Calculated properties

r²SCAN+U predicts that SrFe4Cm3O12 (space group Pm) has a sizes of spin moments (with spin-orbit coupling, Fe) of 3.82 μB, a sizes of spin moments (with spin-orbit coupling, Cm) of 6.20 μB and a net spin moment (with spin-orbit coupling) of 6.76 μB per formula unit.

r2SCAN meta-GGA gives EuOsIrSi2 (space group I-4m2, tetragonal) a sizes of spin moments (with spin-orbit coupling, Eu) of 6.63 μB and a net spin moment (with spin-orbit coupling) of 6.75 μB per formula unit.

r²SCAN+U gives Cs3Np2Cl9 (space group R-3c, rhombohedral) a sizes of spin moments (with spin-orbit coupling, Np) of 3.51 μB.

r2SCAN meta-GGA gives Sr2Ir2O7 (space group Fd-3m, cubic) a sizes of spin moments (with spin-orbit coupling, Ir) of 0.00 μB and a net spin moment (with spin-orbit coupling) of 0.16 μB per formula unit.

r²SCAN+U gives LiNp2F8 (space group C2/m, monoclinic) a sizes of spin moments (with spin-orbit coupling, Np) of 2.93 μB.

r²SCAN+U+rVV10 gives HgNi5Br12 (space group C2/m) a sizes of spin moments (with spin-orbit coupling, Ni) of 1.63 μB and a net spin moment (with spin-orbit coupling) of 2.00 μB per formula unit.

r2SCAN meta-GGA gives Co6Pt12Cu (space group R-3, rhombohedral) a sizes of spin moments (with spin-orbit coupling, Co) of 2.20 μB, a sizes of spin moments (with spin-orbit coupling, Pt) of 0.32 μB and a net spin moment (with spin-orbit coupling) of 16.21 μB per formula unit.

r2SCAN meta-GGA gives Hf4ZrCo5 (space group P4/mmm, tetragonal) a sizes of spin moments (with spin-orbit coupling, Hf) of 0.18 μB, a sizes of spin moments (with spin-orbit coupling, Zr) of 0.19 μB, a sizes of spin moments (with spin-orbit coupling, Co) of 1.45 μB and a net spin moment (with spin-orbit coupling) of 4.93 μB per formula unit.

r²SCAN+rVV10 predicts that Tl2CdU2Se6 (space group C2/m, monoclinic) has a sizes of spin moments (with spin-orbit coupling, U) of 1.88 μB.

r²SCAN+rVV10 gives K2PuS3 (space group C2/m, monoclinic) a sizes of spin moments (with spin-orbit coupling, Pu) of 3.85 μB and a net spin moment (with spin-orbit coupling) of 3.86 μB per formula unit.

r2SCAN meta-GGA predicts that U3Pd3Sb4 (space group I-43d, cubic) has a sizes of spin moments (with spin-orbit coupling, U) of 2.03 μB.

r2SCAN meta-GGA gives Ti5Pt4Au (space group P4/mmm, tetragonal) a sizes of spin moments (with spin-orbit coupling, Ti) of 0.66 μB.